Simulation summary

gaseous AlCl2(NiPr2), name: dichloro(diisopropylamido)aluminium by G0W0@ωB97X-D3(BJ)//ωB97X-D3(BJ) (remark: not checked against measurements) -> vertical ionization energy from occupied level 8 (counted from the HOMO, degenerate levels as one) 12.9 eV, vertical ionization energy from occupied level 9 (counted from the HOMO, degenerate levels as one) 13.3 eV, vertical ionization energy from occupied level 10 (counted from the HOMO, degenerate levels as one) 13.7 eV, vertical ionization energy from occupied level 11 (counted from the HOMO, degenerate levels as one) 13.9 eV, vertical ionization energy from occupied level 12 (counted from the HOMO, degenerate levels as one) 14.5 eV, vertical ionization energy from occupied level 13 (counted from the HOMO, degenerate levels as one) 15.0 eV
dissociation of adsorbed HCOOH into adsorbed CHOH and O on the Ru(0001) surface precovered with 1.9 MeCp ligands per nm², slab cell with a surface area of 1.59 nm² by harmonic transition-state theory on RPBE//rev-vdW-DF2 (remark: any barrier to entering the layer is left out) -> log10 of the reactive sticking coefficient at 300 °C, neglecting site blocking by the layer -12.6
ordered ZnSe₀.₂₅S₀.₇₅ (P4̄3m), F(Se), atomically ordered alloy by r2SCAN with HSE06 band edges (remark: the host's gap may be too narrow; this method missed its lab check) -> E(+/-) - E_VBM 2.33 eV, E_CBM - E(+/-) 0.70 eV
In-Zn-O in the amorphous phase (In:Zn at. ratio 1:5), Zn atom (bonded to 4 O and 1 H; to 4 O without the defect; 1.76 Å from the defect) at interstitial H (charge -1; as H on metal; nearest metals Zn at 1.7 Å, Zn at 1.8 Å, Zn at 2.2 Å, Zn at 2.7 Å and Zn at 2.7 Å) by LAK on r2SCAN geometries (remark: such values missed their lab check; a learned potential made the glass; usually not the lowest form at this charge) -> ⁶⁷Zn quadrupolar coupling constant C_Q 18.8 MHz
amorphous HfO₂ with a surface fluorine density of 6.7 nm⁻², Al atom (bonded to 3 Cl, and to F of the surface) of intact adsorbed AlCl3, coverage 0.84 × 10¹⁴ cm⁻² by r2SCAN on r2SCAN+rVV10 geometries (remark: one small patch, and a learned potential made the glass; the surface is metastable, as it has a lower form) -> net Bader charge of the aluminum atom in the ground state 2.42 e, Bader charge on core-ionised Al, counting the hole's positive charge 2.67 e, gain in QTAIM electron population of the adsorbate due to the core hole (exaggerates the charge transfer) 0.16
3R-molybdenum disulfide, Ir(Mo), using elemental reference phases for the atomic chemical potentials by r2SCAN+rVV10 with HSE06 band edges (remark: not checked against measurements) -> defect formation enthalpy with the Fermi energy at midgap 4.37 eV, most stable charge state with the Fermi level at midgap 0.00 e
Y,W:Hf₀.₅Zr₀.₅O₂, orthorhombic Pbcn, 6.25% Y + 3.12% W on cation sites, stress-free, Zr₁₅Hf₁₄Y₂WO₆₄ SQS supercell, one configuration by r2SCAN (remark: not checked against measurements) -> minimum pseudocubic lattice parameter 4.965 angstrom, intermediate pseudocubic lattice parameter 5.238 angstrom, largest pseudocubic lattice parameter 5.744 angstrom
LiF(100), ligand transfer F* + AlCl3 → Cl* + AlFCl2, which hands Cl to a top Li atom (originally bonded to 5 F), 1.18 nm² cell by r2SCAN+rVV10 -> zero-point energy correction to the activation barrier, relative to the adsorbed state 0.03 eV, ΔZPE of the transition state relative to the separated reactants 0.07 eV, zero-point energy change upon adsorption prior to reaction 0.04 eV, zero-point correction to ΔE_r, non-interacting reactants to non-interacting products 0.00 eV
Rh(111) (clean surface), ordered monolayer of the amine C12H27N (R-NH2 → RNH2*, R = dodecyl) by optB88-vdW on rev-vdW-DF2 geometries (remark: not checked against measurements; a small difference, which magnifies errors) -> reaction energy ΔE_r per molecule inserted into the monolayer (from 4.02 to 4.60 molecules/nm², negative if downhill) -1.3 eV, reaction energy ΔE_r per molecule inserted into the monolayer (from 4.60 to 5.36 molecules/nm², negative if downhill) -1.7 eV
ordered inverse spinel zinc orthostannate (P4₁22), Auᵢ by DD-RSH-CAM (remark: the guest may have taken a host atom's site; this charge state isn't settled) -> d_NN(Au–O) at q = +5 1.95 angstrom, d_NN(Au–O) at q = +4 1.97 angstrom, d_NN(Au–O) at q = +3 1.98 angstrom
otherwise H-passivated Si(001)-(2×1) surface, band of the symmetric Si-B stretch of BH2 bonded to two Si (one mode per cell) at the reacting site after the step B2H6(g) → BH3* + BH3(g) (at the two atoms of one dimer (bare Si and bare Si)), 2.4 nm² per periodic cell by r2SCAN+rVV10 (remark: the product may have lower forms) -> bond length averaged over the stretching bonds 2.059 angstrom, bond-parallel Cartesian force constant k_∥ between the two bonded atoms 7.5 eV/Å²
interstitial C near the a-HfO₂/a-InGaZn₄O₇ interface, 0.4 Å into the amorphous HfO2 from interface 2, bonded to 3 O at charge +4, bonded to 2 O + 1 Zn at charge +2, Fermi level at the VBM of amorphous InGaZn4O7, against graphite by HISS (remark: one site in one model; not converged with the cell's size; its depth differs with its charge; not checked against measurements) -> E_form(q = +4) -11.45 eV